Computed values

Measurements on TiBaO3 (Pm-3m) find a bulk modulus of 200 GPa (cubic perovskite). When cubic TiBaO3 is calculated with DFT (LDA), the bulk modulus B is 195 GPa.
When NaYSn2O6 (space group P4/mmm) is calculated with DFT-PBEsol, the V/N is 13 A^3/atom.